Computed values

We ran rev-vdW-DF2 on the decomposition of adsorbed MoBr to Mo and Br adatoms on Si-terminated tetragonal-phase MoSi2(112) already carrying 12.1 O adatoms per square nanometer (slab cell with a surface area of 1.24 nm²) (remark: this method missed its lab check on clean surfaces' barriers; the layer has a lower arrangement that the search missed; the surface itself rearranges; the layer rearranges into a higher form than its reference, and a lower one may exist; may include a further rebuilding of the surface) and found that its change in apparent activation energy relative to the clean surface, both measured from the gas phase is 0.93 eV. We ran optB88-vdW//rev-vdW-DF2 on the reaction Ru(dmbd)(CO)3* + O* → Ru(CO)3* + CH3C(CH2)C(CH2)(CH3)O* on Ru(0001) precovered with 7.5 O per nm² (1.59 nm² cell, dmbd: 2,3-dimethylbutadiene) (remark: the same calculation in rev-vdW-DF2 missed its lab check on clean surfaces' barriers; the barrier may be too high, as the path starts above the reactants' lowest state; only an estimate, as no saddle converged; the clean surface's cell may differ in width; the clean surface's value is doubtful) and found that its change in apparent activation energy relative to the clean surface, both measured from the gas phase is 2.26 eV. We ran rev-vdW-DF2 on the reaction Ni(iPr-amd)2* → Ni(CH3CH(CH2)NC(CH3)NCH(CH3)CH3)(iPr-amd)* + H* on Al/Ni-terminated NiAl(110) precovered with 21.9 Ni per nm² (1.64 nm² cell, iPr-amd: N,N'-diisopropylacetamidinate) (remark: this method missed its lab check on clean surfaces' barriers; the barrier may be far too high, as the path may not begin at the reactant's lowest pose; the clean surface was searched harder than the layer; it binds differently on the clean surface) and found that its change in apparent activation energy relative to the clean surface, both measured from the gas phase is -1.71 eV. When the reaction Rh(acac)3* → Rh(CH3C(O)CHC(CH2)O)(acac)2* + H* on Rh(111) precovered with 5.1 H per nm² (1.57 nm² cell, acac: acetylacetonate) is calculated with RPBE//rev-vdW-DF2, the change in apparent activation energy relative to the clean surface, both measured from the gas phase is 0.23 eV.